DFT results

* Ga2AlAs3 (P3m1), uniaxial [11-20] strain of +1%: GFN1-xTB (tight binding) E_strained − E_unstrained 0.519 meV atom⁻¹, σ_uniaxial (tensile > 0) 0.709 GPa
* SiGe (Ama2), uniaxial [100] strain of -1.6%: GFN1-xTB (tight binding) E_strained − E_unstrained 2.110 meV atom⁻¹, σ_uniaxial (tensile > 0) -1.830 GPa
* Ag2CuSn (P21/m), (100) biaxial strain, ε = +4.5%: LAK (remark: doubtful: it includes the strain energy of another functional's geometry) E_strained − E_unstrained -29.99 meV atom⁻¹
* B8 MgTe, +2% (10-10) biaxial strain, out-of-plane dimension fixed: PBEsol E_strained − E_unstrained 7.120 meV atom⁻¹, direction-averaged in-plane stress σip (positive for tension) 2.138 GPa
* Ga2TeSe (P-6m2), uniaxial [11-20] strain of -1%: PBE+D3(BJ) E_strained − E_unstrained 0.746 meV atom⁻¹, σ_uniaxial (tensile > 0) -0.761 GPa
* Ti2WAl5 (Pmm2), (001) biaxial strain, ε = -2%: EAM (force field) E_strained − E_unstrained 2.502 meV atom⁻¹, direction-averaged in-plane stress σip (positive for tension) -1.271 GPa
* WCo3PtNi3 (P-4m2), uniaxial [110] strain of +1%: EAM (force field) E_strained − E_unstrained 0.191 meV atom⁻¹, σ_uniaxial (tensile > 0) 0.544 GPa
* Si3C2Ge (I-4m2), -1.5% biaxial strain in the (001) plane: LDA (remark: doubtful) E_strained − E_unstrained 5.257 meV atom⁻¹
* Al3P2As (P3m1), -2.4% (0001) biaxial strain, out-of-plane dimension fixed: r2SCAN E_strained − E_unstrained 17.27 meV atom⁻¹, direction-averaged in-plane stress σip (positive for tension) -5.654 GPa
* B2 CoAl, (110) biaxial strain, ε = +1%: PET-MAD-S 1.6 (machine-learned potential) E_strained − E_unstrained 2.625 meV atom⁻¹, direction-averaged in-plane stress σip (positive for tension) 3.711 GPa
* Ag4PdNiSn2 (Pm), (001) biaxial strain, ε = +3%: SevenNet-0 (machine-learned potential) E_strained − E_unstrained 4.615 meV atom⁻¹, direction-averaged in-plane stress σip (positive for tension) 1.468 GPa
* tetragonal rutile SnO2, +1.5% axial strain along [100] at fixed cross-section: SevenNet-l3i5 (machine-learned potential) E_strained − E_unstrained 1.825 meV atom⁻¹, σ_uniaxial (tensile > 0) 3.057 GPa